Relaxed structures from a DFT study of these cases:
- an O vacancy with 2 N in place of 2 O beside it near the interface of amorphous ZrO2 on amorphous Al2O3
- an O vacancy near the interface of amorphous ZrO2 on amorphous Al2O3

They can include metastable forms and reference structures, such as a clean host or a free molecule. Learned potentials proposed many of the starting structures, and made any amorphous part.

A periodic cell (Al52N2O155Zr40, charge +1, net moment 1 μB), relaxed in r2SCAN:
249
Lattice="11 0 0 0 11 0 0 0 23.5601" pbc="T T T"
O 7.144 7.552 0.011
O 0.676 4.513 0.139
Zr 10.983 6.565 0.13
Al 3.234 7.125 0.104
Zr 4.607 2.231 0.439
Zr 1.12 9.467 0.395
O 9.586 3.136 0.544
O 2.317 0.151 0.595
O 3.65 5.396 0.578
Zr 8.152 1.791 0.836
O 10.127 8.302 1.046
Zr 8.119 9.019 1.061
Zr 4.521 9.94 1.081
O 1.665 7.537 1.271
O 4.394 7.731 1.41
O 8.661 10.953 1.431
O 7.391 5.275 1.452
O 0.84 1.932 1.661
O 6.353 9.82 1.792
Zr 5.26 5.717 1.896
O 4.345 1.054 2.017
O 5.001 3.646 1.996
O 10.202 5.877 2.088
Zr 0.028 3.807 2.151
O 0.781 9.795 2.41
O 6.977 1.593 2.603
O 3.348 9.844 2.72
Zr 2.103 0.588 2.766
O 1.631 4.322 3.081
Zr 10.646 8.031 3.064
O 8.526 8.932 3.12
Zr 8.289 5.374 3.281
Zr 2.956 7.911 3.266
O 3.918 6.124 3.402
O 6.621 6.721 3.364
O 9.487 3.634 3.529
Zr 7.442 10.768 3.529
Zr 5.199 2.353 3.602
O 1.236 7.043 3.933
O 3.314 1.585 4.128
O 9.109 0.777 4.182
O 6.955 3.949 4.152
O 9.366 6.917 4.369
O 1.002 0.737 4.471
O 6.029 9.548 4.458
Zr 2.659 4.976 4.647
O 4.421 3.894 4.692
Zr 7.443 7.912 4.847
Zr 8.379 2.549 4.991
O 10.864 8.945 4.977
O 6.512 1.441 5.138
O 3.413 8.368 5.164
Zr 10.421 10.842 5.5
O 1.802 3.379 5.647
O 8.408 9.747 5.578
O 7.486 5.988 5.727
Zr 2.367 1.399 5.986
Zr 5.835 4.74 5.98
Zr 10.87 7.139 6.085
O 1.581 5.894 6.197
Zr 4.773 9.418 6.151
O 4.184 0.392 6.277
O 10.061 1.982 6.279
O 10.174 5.169 6.32
O 4.152 5.881 6.449
O 6.515 8.292 6.649
O 7.709 3.478 6.681
O 1.332 10.845 6.774
O 4.867 3.232 7.187
Zr 0.727 4.103 7.224
Zr 5.794 1.398 7.399
O 1.09 8.051 7.479
Zr 7.853 9.643 7.531
O 9.946 10.423 7.538
O 7.812 0.776 7.619
Zr 8.48 5.3 7.552
O 9.309 7.381 7.567
Zr 2.874 6.863 7.702
O 1.619 2.323 7.915
O 5.865 10.336 7.919
O 6.433 5.279 8.011
O 3.773 8.709 7.976
Zr 9.546 1.602 8.227
O 9.989 3.707 8.439
Zr 0.777 9.846 8.434
O 1.547 5.4 8.587
O 4.039 0.995 8.851
Zr 5.103 4.177 9.03
O 6.229 2.39 9.19
O 4.096 6.025 9.397
O 0.023 0.718 9.46
O 8.467 9.323 9.507
Zr 4.369 10.046 9.517
O 8.692 5.611 9.604
Zr 2.333 1.759 9.755
O 3.223 3.639 9.847
O 2.243 10.404 9.797
Zr 9.517 7.456 10.113
O 5.861 8.465 10.081
O 0.096 8.754 10.099
O 8.952 2.12 10.158
O 2.297 7.382 10.298
Zr 2.115 5.324 10.548
Zr 9.658 4.014 10.602
O 0.788 3.669 10.664
O 5.877 10.915 10.725
Zr 4.539 7.253 11.013
Zr 5.758 1.862 11.103
O 5.689 4.029 11.051
O 10.773 6.057 11.133
Zr 7.373 9.534 11.1
Zr 10.244 0.764 11.366
O 3.834 1.586 11.439
O 3.748 9.103 11.414
Zr 1.648 8.941 11.559
O 1.401 1.38 11.668
N 8.538 7.995 11.838
O 8.318 0.188 12.083
O 8.357 4.386 12.125
Al 6.651 4.833 12.223
O 3.377 5.931 12.215
N 6.298 6.682 12.245
O 0.019 10.149 12.342
O 10.267 2.486 12.383
Al 0.939 3.062 12.366
Al 2.842 1.184 12.859
O 6.578 2.047 12.94
Al 10.955 6.228 12.907
O 1.287 7.446 13.043
O 0.833 4.707 13.165
Al 7.833 7.104 13.281
O 2.21 10.468 13.379
Al 8.16 1.183 13.642
O 2.267 2.785 13.554
O 9.34 6.11 13.741
Al 2.966 6.644 13.831
O 4.302 0.66 13.869
O 6.75 4.654 14.002
Al 0.451 10.612 14.043
Al 8.536 4.44 14.165
O 3.74 8.286 14.152
O 9.692 0.395 14.347
Al 5.637 1.638 14.39
O 8.755 2.713 14.428
Al 3.657 10.058 14.459
O 4.595 6.036 14.65
Al 1.606 4.046 14.808
O 7.017 7.451 14.879
O 7.004 0.67 14.952
O 0.838 1.136 15.106
Al 10.256 2.11 15.207
O 2.12 5.782 15.213
Al 5.111 7.706 15.225
Al 5.535 4.729 15.278
O 0.023 9.448 15.299
O 5.211 2.961 15.49
O 10.899 3.819 15.464
O 5.291 9.567 15.659
O 8.501 4.982 15.953
O 8.212 9.506 15.994
O 2.978 10.71 15.962
Al 9.691 10.533 16.057
Al 2.196 1.297 16.231
O 2.405 3.128 16.164
Al 8.185 7.734 16.235
Al 6.723 10.56 16.294
O 9.868 7.146 16.441
Al 10.213 5.163 16.585
O 9.687 1.27 16.684
Al 0.074 8.42 16.729
O 4.384 7.465 16.866
O 5.293 0.699 17.021
O 5.916 4.962 17.035
Al 2.279 6.222 16.966
Al 5.479 2.417 17.214
Al 4.226 10.245 17.202
O 1.654 7.89 17.346
O 7.208 2.807 17.485
Al 7.669 4.58 17.456
O 0.704 5.527 17.466
O 10.388 9.845 17.649
O 7.317 7.353 17.737
Al 8.442 1.609 17.814
O 7.636 0.054 17.885
O 2.547 1.491 17.939
Al 2.582 3.349 17.948
O 3.222 5.158 18.035
O 9.623 4.365 18.139
Al 5.578 7.716 18.098
O 5.547 9.47 18.328
O 2.938 10.053 18.447
O 4.443 3.127 18.497
Al 4.943 4.969 18.597
Al 2.088 8.627 18.898
O 1.189 3.547 19.088
Al 0.147 5.035 19.161
O 7.581 5.108 19.165
Al 6.938 10.152 19.231
Al 10.659 10.431 19.308
O 9.028 2.1 19.357
O 5.279 6.589 19.385
Al 2.639 0.5 19.498
Al 7.961 6.934 19.497
O 9.693 6.815 19.648
O 0.818 0.666 19.738
O 0.577 8.985 19.749
Al 8.796 3.886 19.785
O 7.614 8.734 19.969
O 1.105 6.256 20.107
O 2.998 7.942 20.203
O 6.662 0.47 20.418
Al 0.948 2.357 20.389
O 5.301 4.4 20.41
O 2.712 2.017 20.473
O 9.385 10.822 20.455
Al 3.934 3.221 20.633
Al 10.954 7.549 20.567
O 10.283 4.203 20.723
Al 8.218 1.359 20.771
O 3.72 10.636 20.802
Al 2.638 6.319 21.011
O 7.816 3.141 21.118
Al 5.607 6.029 21.174
O 7.258 6.733 21.22
O 2.937 4.536 21.353
Al 3.933 8.866 21.428
Al 5.238 0.257 21.521
O 5.007 2.24 21.666
Al 7.204 8.458 21.77
O 5.633 9.321 21.756
Al 6.334 3.457 21.913
O 4.262 6.94 21.948
O 0.418 2.418 22.109
Al 9.579 10.669 22.209
O 0.024 8.062 22.264
O 8.57 1.084 22.489
Al 10.292 3.851 22.553
O 8.462 9.407 22.598
O 6.176 5.054 22.663
O 1.893 6.351 22.651
O 9.362 5.517 22.89
O 0.108 10.95 23
Al 2.429 4.537 23.119
O 3.079 8.917 23.071
O 5.103 0.336 23.277
Al 7.644 5.866 23.288
O 2.729 2.77 23.442
Al 1.251 1.518 23.483
O 6.576 2.674 23.54

A periodic cell (Al52N2O155Zr40, charge -2), relaxed in r2SCAN:
249
Lattice="11 0 0 0 11 0 0 0 23.5601" pbc="T T T"
O 0.703 4.504 0.122
Al 3.275 7.131 0.065
Zr 0.02 6.554 0.152
Zr 4.62 2.251 0.42
Zr 1.11 9.46 0.374
O 9.6 3.09 0.509
O 3.719 5.401 0.527
O 7.093 7.246 0.507
O 2.306 0.148 0.559
Zr 8.121 1.776 0.831
O 10.097 8.282 1.039
Zr 4.485 9.978 1.034
Zr 8.034 8.919 1.071
O 1.681 7.543 1.227
O 4.382 7.763 1.391
O 8.629 10.924 1.369
O 7.421 4.963 1.598
O 0.846 1.941 1.655
O 6.314 9.827 1.758
Zr 5.336 5.782 1.874
O 4.334 1.062 1.978
O 4.989 3.654 1.99
O 10.234 5.86 2.085
Zr 10.992 3.814 2.16
O 0.766 9.786 2.38
O 6.945 1.578 2.565
O 3.329 9.862 2.685
Zr 2.077 0.591 2.761
O 1.605 4.322 3.062
Zr 10.628 8.026 3.054
O 8.489 8.929 3.109
Zr 2.961 7.916 3.227
Zr 8.236 5.312 3.432
O 3.922 6.123 3.352
O 6.621 6.697 3.351
Zr 7.408 10.76 3.512
Zr 5.179 2.367 3.585
O 9.477 3.594 3.568
O 1.246 7.043 3.855
O 3.287 1.59 4.097
O 9.091 0.736 4.161
O 6.907 3.873 4.208
O 9.362 6.92 4.36
O 6.019 9.517 4.435
O 0.979 0.722 4.459
Zr 2.639 5.002 4.625
O 4.378 3.892 4.683
Zr 7.443 7.926 4.883
O 10.863 8.942 4.948
Zr 8.352 2.48 5.026
O 6.509 1.368 5.092
O 3.392 8.381 5.118
Zr 10.394 10.824 5.522
O 1.796 3.385 5.617
O 7.477 5.921 5.646
O 8.405 9.712 5.592
Zr 2.337 1.392 5.985
Zr 5.764 4.74 5.999
O 1.541 5.926 6.147
Zr 10.809 7.144 6.079
Zr 4.747 9.418 6.142
O 4.147 0.394 6.228
O 10.028 1.948 6.271
O 10.147 5.148 6.268
O 4.1 5.899 6.419
O 6.471 8.262 6.639
O 7.701 3.429 6.71
O 1.287 10.847 6.77
O 4.84 3.23 7.189
Zr 0.708 4.105 7.193
Zr 5.738 1.379 7.447
Zr 8.461 5.242 7.526
O 9.233 7.353 7.457
O 1.027 8.072 7.465
O 7.769 0.79 7.649
Zr 7.797 9.659 7.583
O 9.91 10.444 7.553
Zr 2.807 6.896 7.7
O 1.581 2.316 7.891
O 3.719 8.728 7.933
O 5.806 10.326 7.867
O 6.388 5.277 7.961
Zr 9.52 1.625 8.263
O 9.997 3.738 8.407
O 1.561 5.376 8.507
Zr 0.722 9.864 8.473
O 3.967 0.959 8.799
Zr 5.086 4.18 9.066
O 6.172 2.382 9.203
O 4.084 6.025 9.443
O 8.396 9.223 9.442
O 10.982 0.749 9.503
O 8.585 5.6 9.547
Zr 4.329 9.988 9.555
Zr 2.32 1.75 9.745
O 3.211 3.617 9.795
O 2.189 10.412 9.825
Zr 9.453 7.468 9.946
O 5.778 8.518 10.047
O 8.919 2.221 10.113
O 2.133 7.405 10.143
O 10.993 8.807 10.091
Zr 2.153 5.394 10.482
Zr 9.613 4.096 10.632
O 5.889 10.937 10.571
O 0.782 3.84 10.668
Zr 5.776 1.829 11.139
O 5.655 3.975 11.071
Zr 4.671 7.222 11.115
O 10.536 6.146 11.179
Zr 7.296 9.552 11.255
O 3.827 1.55 11.42
O 3.676 9.067 11.436
Zr 10.199 0.848 11.458
Zr 1.582 8.924 11.533
O 1.371 1.497 11.693
O 8.225 0.427 11.9
N 6.26 6.607 12.124
O 8.295 4.418 12.182
O 3.2 5.981 12.19
O 10.22 2.701 12.27
Al 0.91 3.206 12.349
Al 6.57 4.848 12.259
O 0.012 10.155 12.311
Al 2.805 1.248 12.869
Al 10.76 6.322 12.922
O 6.52 2.12 12.997
O 1.141 7.485 13.05
O 0.656 4.798 13.248
Al 7.501 7.358 13.24
N 7.13 9.148 13.176
O 2.16 10.524 13.409
Al 8.142 1.332 13.541
O 2.25 2.925 13.528
O 9.092 6.349 13.728
O 4.294 0.681 13.841
Al 2.755 6.638 13.807
O 9.829 0.728 13.896
O 6.634 4.61 14.051
Al 8.417 4.556 14.14
Al 0.359 10.692 14.065
O 3.555 8.225 14.192
Al 5.663 1.563 14.446
Al 3.619 10.051 14.428
O 8.688 2.833 14.475
O 4.381 5.885 14.678
O 7.072 0.531 14.828
Al 1.536 4.103 14.831
Al 6.907 9.747 14.85
O 6.754 7.26 15.022
O 0.875 1.215 15.09
Al 10.246 2.125 15.103
Al 4.922 7.557 15.2
Al 5.423 4.649 15.307
O 1.956 5.85 15.252
O 10.838 9.652 15.407
O 10.861 3.826 15.527
O 5.217 9.524 15.48
O 5.232 2.842 15.603
O 8.224 9.182 15.918
O 8.45 5.194 15.991
O 3.096 10.822 15.958
Al 8.207 7.327 16.122
Al 2.216 1.354 16.213
O 2.414 3.209 16.163
O 9.986 7.083 16.41
O 9.669 1.235 16.532
Al 10.255 5.185 16.616
Al 9.337 10.435 16.556
Al 0.061 8.461 16.687
O 4.302 7.37 16.872
Al 2.285 6.264 16.985
O 5.857 4.908 17.079
Al 4.381 10.304 17.162
O 1.629 7.925 17.34
Al 5.514 2.417 17.355
O 5.305 0.744 17.51
Al 7.642 4.679 17.518
O 0.735 5.505 17.541
O 7.256 2.865 17.568
O 7.364 7.145 17.71
O 8.044 0.002 17.841
Al 8.529 1.677 17.763
O 10.36 9.699 17.827
O 2.476 1.557 17.93
Al 2.522 3.398 17.955
Al 5.616 7.62 18.002
O 9.599 4.384 18.135
O 3.191 5.181 18.083
O 5.555 9.342 18.211
O 2.991 10.075 18.38
O 4.398 3.168 18.601
Al 4.898 4.984 18.641
Al 2.145 8.665 18.865
Al 6.899 10.243 18.898
O 1.156 3.542 19.14
Al 0.146 5.048 19.212
O 9.144 2.068 19.342
O 7.615 5.118 19.267
Al 2.682 0.508 19.428
O 5.301 6.586 19.369
Al 10.688 10.376 19.431
Al 8.012 6.961 19.467
O 0.853 0.631 19.732
O 9.74 6.863 19.667
O 7.674 8.853 19.707
Al 8.812 3.846 19.785
O 0.697 8.992 19.844
O 1.129 6.242 20.152
O 3.054 7.919 20.151
O 6.693 0.425 20.281
Al 0.982 2.299 20.387
O 2.735 1.991 20.473
O 5.337 4.434 20.456
Al 3.965 3.207 20.566
Al 0.019 7.555 20.596
O 9.45 10.791 20.587
Al 8.255 1.28 20.719
O 10.25 4.253 20.748
O 3.741 10.632 20.747
Al 2.696 6.306 20.987
O 7.822 3.046 21.056
Al 5.709 6.08 21.18
O 7.255 6.957 21.176
O 2.969 4.52 21.325
Al 5.262 0.287 21.439
Al 7.238 8.694 21.407
Al 3.954 8.879 21.376
O 5.053 2.22 21.583
O 5.651 9.361 21.698
Al 6.363 3.461 21.848
O 4.311 6.948 21.931
O 0.418 2.401 22.088
O 0.053 8.07 22.296
Al 9.496 10.631 22.345
O 8.431 1.014 22.487
Al 10.318 3.848 22.551
O 6.361 5.07 22.601
O 1.935 6.343 22.631
O 8.385 9.286 22.596
O 9.384 5.497 22.941
O 3.099 8.926 23.022
Al 2.465 4.542 23.095
O 0.043 10.958 23.071
O 5.089 0.352 23.216
O 2.737 2.771 23.419
Al 1.245 1.526 23.486
O 6.566 2.698 23.5
Al 7.726 5.696 23.538

A periodic cell (Al52N2O155Zr40, charge -1, net moment 1 μB), relaxed in r2SCAN:
249
Lattice="11 0 0 0 11 0 0 0 23.5601" pbc="T T T"
O 0.703 4.5 0.141
Al 3.277 7.138 0.088
Zr 0.026 6.547 0.178
Zr 1.113 9.468 0.337
Zr 4.626 2.229 0.397
O 9.586 3.096 0.512
O 3.732 5.407 0.541
O 7.095 7.257 0.484
O 2.333 0.143 0.568
Zr 8.123 1.772 0.806
O 10.087 8.262 1.045
O 8.842 10.883 0.96
Zr 8.033 8.934 1.055
Zr 4.505 9.981 1.066
O 1.686 7.553 1.26
O 4.402 7.774 1.407
O 0.848 1.931 1.641
O 7.421 4.974 1.574
O 6.374 9.904 1.777
Zr 5.351 5.774 1.861
O 4.368 1.038 1.973
O 4.996 3.631 1.982
O 10.205 5.825 2.093
Zr 0.012 3.796 2.159
O 0.75 9.823 2.356
O 7.007 1.511 2.549
Zr 2.065 0.574 2.749
O 3.33 9.845 2.715
O 1.629 4.326 3.047
Zr 10.628 8.095 3.046
O 8.504 9.009 3.101
O 3.938 6.111 3.35
O 6.65 6.715 3.329
Zr 2.97 7.904 3.259
Zr 8.286 5.323 3.38
Zr 5.204 2.329 3.547
O 9.5 3.598 3.578
Zr 7.355 10.743 3.644
O 1.219 7.102 3.885
O 9.1 0.749 4.13
O 3.315 1.523 4.1
O 6.921 3.858 4.165
O 9.366 6.951 4.334
O 0.959 0.739 4.442
O 5.961 9.475 4.45
Zr 2.697 4.943 4.616
O 4.402 3.812 4.682
Zr 7.449 7.896 4.872
Zr 8.366 2.492 5.001
O 10.826 8.975 4.957
O 6.528 1.331 5.072
O 3.378 8.35 5.189
Zr 10.375 10.851 5.517
O 1.793 3.359 5.613
O 7.508 5.912 5.594
O 8.337 9.781 5.564
Zr 2.332 1.387 5.957
Zr 5.82 4.688 5.951
Zr 10.855 7.132 6.027
O 1.574 5.879 6.105
Zr 4.741 9.424 6.173
O 4.14 0.406 6.327
O 9.998 1.923 6.298
O 10.179 5.13 6.263
O 4.142 5.867 6.286
O 6.479 8.259 6.636
O 7.715 3.458 6.68
O 1.247 10.871 6.753
O 4.89 3.26 7.216
Zr 0.733 4.105 7.206
O 9.244 7.356 7.364
O 1.043 8.07 7.421
Zr 8.49 5.291 7.492
Zr 5.71 1.391 7.555
Zr 2.869 6.87 7.567
Zr 7.789 9.649 7.569
O 9.876 10.424 7.579
O 7.732 0.783 7.724
O 1.644 2.315 7.902
O 6.432 5.359 7.899
O 3.719 8.73 7.947
O 5.801 10.278 7.941
Zr 9.506 1.605 8.291
O 10.023 3.707 8.433
Zr 0.732 9.845 8.431
O 1.476 5.452 8.503
O 4.073 0.973 8.96
Zr 5.119 4.339 9.043
O 6.216 2.483 9.232
O 3.92 6.037 9.167
O 10.98 0.761 9.518
O 8.646 5.616 9.531
O 8.201 9.127 9.463
Zr 4.299 9.941 9.575
Zr 2.31 1.824 9.785
O 3.322 3.611 9.781
O 2.19 10.431 9.771
Zr 9.412 7.482 10.096
O 10.92 8.868 10.05
O 8.958 2.199 10.189
O 2.033 7.5 10.248
Zr 2.279 5.528 10.409
O 5.667 8.397 10.384
O 0.955 3.813 10.637
Zr 9.724 4.118 10.587
O 5.862 10.943 10.649
Zr 5.628 1.873 11.055
O 5.656 4.152 11.06
O 10.657 6.053 11.15
Zr 7.333 9.585 11.297
Zr 10.221 0.927 11.479
O 3.736 1.616 11.499
Zr 1.476 8.986 11.531
O 3.571 9.322 11.552
O 1.33 1.476 11.735
N 8.593 7.945 11.814
O 8.237 0.318 11.99
Zr 4.784 7.815 12.026
O 8.363 4.479 12.152
O 3.398 6.207 12.18
O 10.287 2.825 12.286
Al 0.998 3.259 12.341
Al 6.666 4.801 12.259
O 10.942 10.17 12.325
Al 2.743 1.224 12.927
O 6.472 2.151 12.911
Al 10.81 6.306 12.897
O 1.129 7.518 13.086
N 6.362 8.833 13.088
O 0.88 4.882 13.227
Al 7.684 7.335 13.277
Al 8.102 1.349 13.52
O 2.08 10.522 13.476
O 2.254 2.894 13.581
O 9.226 6.25 13.82
Al 2.663 6.617 13.789
O 4.239 0.651 13.87
O 9.826 0.799 13.858
O 6.687 4.693 14.021
O 3.6 8.215 14.082
Al 0.306 10.708 14.09
Al 8.485 4.565 14.177
Al 5.615 1.572 14.375
O 8.621 2.828 14.472
Al 3.546 10.059 14.469
O 4.449 5.929 14.602
O 6.986 0.444 14.66
Al 6.735 9.681 14.763
Al 1.558 4.1 14.861
O 6.815 7.242 15.007
O 0.825 1.224 15.135
Al 10.214 2.147 15.094
Al 4.922 7.561 15.234
Al 5.455 4.676 15.28
O 2.019 5.847 15.298
O 10.822 3.878 15.45
O 10.78 9.663 15.428
O 5.244 2.886 15.514
O 5.128 9.483 15.538
O 8.177 9.204 15.73
O 8.435 5.193 16.012
O 2.998 10.778 15.992
O 2.384 3.196 16.199
Al 8.194 7.357 16.165
Al 2.161 1.338 16.26
O 9.58 1.227 16.48
O 9.95 7.119 16.466
Al 9.279 10.425 16.518
Al 10.231 5.203 16.627
Al 0.032 8.496 16.74
O 4.28 7.346 16.875
Al 2.268 6.275 17.034
O 5.84 4.905 17.057
Al 4.316 10.319 17.192
O 5.234 0.777 17.337
Al 5.467 2.443 17.291
O 1.606 7.944 17.362
O 7.215 2.844 17.528
Al 7.623 4.632 17.502
O 0.71 5.517 17.545
Al 8.463 1.637 17.739
O 7.316 7.218 17.711
O 10.285 9.732 17.849
O 7.96 10.961 17.774
O 2.445 1.548 17.965
Al 2.511 3.39 17.989
Al 5.568 7.648 18.036
O 9.588 4.355 18.119
O 3.171 5.182 18.114
O 5.501 9.373 18.245
O 2.952 10.082 18.418
O 4.386 3.163 18.578
Al 4.888 4.979 18.645
Al 2.098 8.678 18.905
Al 6.896 10.206 18.915
O 1.134 3.553 19.147
Al 0.117 5.057 19.228
O 7.597 5.12 19.219
O 9.113 2.031 19.295
O 5.273 6.586 19.373
Al 2.635 0.508 19.473
Al 7.999 6.947 19.455
Al 10.618 10.39 19.496
O 9.731 6.821 19.663
O 7.691 8.838 19.701
O 0.812 0.635 19.759
Al 8.793 3.825 19.754
O 0.633 8.988 19.849
O 6.657 0.426 20.235
O 1.108 6.237 20.177
O 3.02 7.925 20.172
Al 0.946 2.313 20.397
O 5.314 4.431 20.446
O 2.706 2.006 20.484
Al 3.945 3.209 20.588
Al 10.986 7.546 20.62
Al 8.233 1.265 20.688
O 10.22 4.221 20.739
O 9.412 10.805 20.683
O 3.708 10.639 20.775
O 7.766 3.045 20.974
Al 2.677 6.308 21.011
Al 5.687 6.075 21.181
O 7.242 6.937 21.154
O 2.96 4.525 21.345
Al 5.256 0.273 21.429
Al 7.237 8.674 21.399
Al 3.942 8.878 21.386
O 5.036 2.215 21.595
O 5.647 9.355 21.649
Al 6.356 3.455 21.841
O 4.302 6.952 21.937
O 0.418 2.426 22.103
O 0.073 8.051 22.317
O 8.339 1.103 22.44
Al 9.4 10.705 22.546
Al 10.314 3.852 22.555
O 6.355 5.069 22.59
O 8.371 9.248 22.573
O 1.938 6.34 22.664
O 9.393 5.502 22.93
O 3.105 8.925 23.039
O 0.1 10.971 23.003
Al 2.468 4.541 23.116
O 5.103 0.324 23.211
O 2.745 2.769 23.426
Al 1.251 1.51 23.468
O 6.561 2.718 23.503
Al 7.727 5.71 23.508
